Computed values

| Crystal | System | Method | Remark | Quadrupole coupling C_Q of ¹⁷O [MHz] | Field-gradient asymmetry η |
|---|---|---|---|---|---|
| gallium zinc oxide (amorphous, 1 Ga per 1 Zn) | O atom (bonded to 2 Ga and 1 Zn; 2.89 Å from the defect) at interstitial H (charge -1; as a hydroxyl; nearest metals Zn at 2.5 Å, Zn at 2.6 Å, Zn at 3.0 Å, Ga at 3.0 Å and Zn at 3.2 Å) | DFT (r2SCAN) | such values missed their lab check; a learned potential made the glass; metals trap two of the electrons | 4.63 | 0.68 |